Computed values

r2SCAN+rVV10 with HSE06 band edges predicts that a hexagonal TaSi<sub>2</sub>(10-10) contact on tetragonal BAsO<sub>4</sub>(100) (remark: this method failed a lab check: a barrier's change between two metals on one substrate) has an n-type SBH of 2.32 eV and a p-type SBH of 4.42 eV. r2SCAN+rVV10 with HSE06 band edges gives a fcc Pd(110) contact on tetragonal SnO<sub>2</sub>(110) (remark: this method failed a lab check: a barrier's change between two metals on one substrate) an n-type SBH of 0.0236 eV and a p-type SBH of 2.83 eV. r2SCAN+rVV10 with HSE06 band edges predicts that monolayer MoTe2 on Sb(01-12) (remark: this method failed a lab check: a barrier's change between two contacts, against spectra) has an n-type SBH of 0.603 eV and a p-type SBH of 0.773 eV. r2SCAN+rVV10 with HSE06 band edges predicts that P63/mmc Nb4AlC3(0001) on I-42d AgGaSe2(103), fit 2 (remark: this method failed a lab check: a barrier's change between two metals on one substrate) has an n-type SBH of 0.141 eV and a p-type SBH of 1.25 eV. r2SCAN+rVV10 with HSE06 band edges predicts that a bcc Mo(100) contact on PbFCl-type BaHBr(001) (remark: this method failed a lab check: a barrier's change between two metals on one substrate) has an n-type SBH of 0.929 eV and a p-type SBH of 3.15 eV. r2SCAN+rVV10 with HSE06 band edges gives a hexagonal Ho(0001) contact on xenotime TbPO<sub>4</sub>(100) (remark: this method failed a lab check: a barrier's change between two metals on one substrate; 4f levels left out) an n-type SBH of 2.11 eV and a p-type SBH of 5.80 eV. r2SCAN+rVV10 with HSE06 band edges predicts that a cubic LaSn<sub>3</sub>(110) contact on ferroelectric orthorhombic HfO<sub>2</sub>(100) (remark: this method failed a lab check: a barrier's change between two metals on one substrate) has an n-type SBH of 1.37 eV and a p-type SBH of 4.67 eV. r2SCAN+rVV10 with HSE06 band edges gives a trigonal PtSe<sub>2</sub>(0001) contact on orthorhombic AlGaN<sub>2</sub>(110) [wurtzite (10-10)] (remark: this method failed a lab check: a barrier's change between two metals on one substrate) an n-type SBH of 2.59 eV and a p-type SBH of 1.80 eV. r2SCAN+rVV10 with HSE06 band edges predicts that a fcc Ag(111) contact on tetragonal BaAu<sub>2</sub>O<sub>4</sub>(110) (remark: this method failed a lab check: a barrier's change between two metals on one substrate) has an n-type SBH of 1.34 eV and a p-type SBH of 1.67 eV. r2SCAN+rVV10 with HSE06 band edges gives a fcc Cu(100) contact on orthorhombic GeAsSe(001) (remark: this method failed a lab check: a barrier's change between two metals on one substrate) an n-type SBH of 0.908 eV and a p-type SBH of 1.37 eV. r2SCAN+rVV10 with HSE06 band edges gives a tetragonal MoO<sub>2</sub>(100) contact on perovskite NdScO<sub>3</sub>(001) (remark: this method failed a lab check: a barrier's change between two metals on one substrate; 4f levels left out) an n-type SBH of 3.57 eV and a p-type SBH of 2.55 eV. r2SCAN+rVV10 with HSE06 band edges gives a fcc Pt(111) contact on orthorhombic GaO<sub>2</sub>H(100) (remark: this method failed a lab check: a barrier's change between two metals on one substrate) an n-type SBH of 1.67 eV and a p-type SBH of 3.85 eV. r2SCAN+rVV10 with HSE06 band edges gives monolayer InSe on ZrSiSe (remark: this method failed a lab check: a barrier's change between two contacts, against spectra) an n-type SBH of 0.812 eV and a p-type SBH of 1.60 eV. r2SCAN+rVV10 with HSE06 band edges gives a fcc Ag(111) contact on trigonal CaMg<sub>2</sub>As<sub>2</sub>(0001), lattice match 2 (remark: this method failed a lab check: a barrier's change between two metals on one substrate) an n-type SBH of 1.13 eV and a p-type SBH of 0.717 eV. r2SCAN+rVV10 with HSE06 band edges gives a hexagonal Mg(0001) contact on cubic BaSe(100) (remark: this method failed a lab check: a barrier's change between two metals on one substrate) an n-type SBH of 0.639 eV and a p-type SBH of 2.03 eV. r2SCAN+rVV10 with HSE06 band edges predicts that Sc(0001) in contact with YF<sub>3</sub>(010) (β-YF3 type) has an n-type SBH of 2.70 eV. r2SCAN with hybrid band edges predicts that the a-Al<sub>0.5</sub>Ta<sub>0.5</sub>O<sub>1.22</sub>N<sub>0.52</sub>/4H-SiC insulator-semiconductor interface (remark: a learned potential made the glass; this method failed a lab check: barrier for electrons) has a CBO (barrier for electrons) of -0.135 eV. r2SCAN+rVV10 with HSE06 band edges predicts that an orthorhombic Y<sub>3</sub>Ge<sub>5</sub>(010) contact on monoclinic Bi<sub>2</sub>O<sub>3</sub>(010) (remark: this method failed a lab check: a barrier's change between two metals on one substrate) has an n-type SBH of 0.821 eV and a p-type SBH of 2.24 eV. r2SCAN+rVV10 with HSE06 band edges gives Mo(110) in contact with CaMoO<sub>4</sub>(001) (scheelite type) an n-type SBH of 0.559 eV. r2SCAN+rVV10 with HSE06 band edges gives an orthorhombic ScSi(111) contact on triclinic In<sub>4</sub>Sn<sub>3</sub>O<sub>12</sub>(01-1) (remark: this method failed a lab check: a barrier's change between two metals on one substrate) an n-type SBH of -0.779 eV and a p-type SBH of 3.56 eV. r2SCAN+rVV10 with HSE06 band edges predicts that a L12 NbRh<sub>3</sub>(100) contact on cubic C(100) (remark: this method failed a lab check: a barrier's change between two metals on one substrate) has an n-type SBH of 4.39 eV and a p-type SBH of 0.917 eV. r2SCAN+rVV10 with HSE06 band edges gives single-layer WS<sub>2</sub> on a Cu(110) electrode (remark: this method failed a lab check: a barrier's change between two contacts, against spectra) an n-type SBH of 0.563 eV and a p-type SBH of 1.50 eV. r2SCAN+rVV10 with HSE06 band edges gives Pt3Sn(111) on Al2O3(0001) (corundum structure) an n-type SBH of 5.14 eV. r2SCAN+rVV10 with HSE06 band edges predicts that a cubic SrHg(100) contact on cubic LaAlO<sub>3</sub>(100), lattice match 3 (remark: this method failed a lab check: a barrier's change between two metals on one substrate) has an n-type SBH of 0.417 eV and a p-type SBH of 4.45 eV.